Computed values

crystal; space group; case; functional; remark; axial ⁹¹Zr hyperfine coupling b (A∥ = a + 2b) [MHz]
monoclinic zirconium(IV) oxide; P2_1/c, monoclinic; silicon-niobium pair (SiZr–NbZr), charge -1, spin 1, about C1 symmetry, nucleus: Zr with 7 O at 2.07 to 2.26 Å, 3.45 Å from the atom with the most spin; DFT-HSE06; "hardly checked against measurements for such a metal; the isotropic part lacks core polarization"; -0.24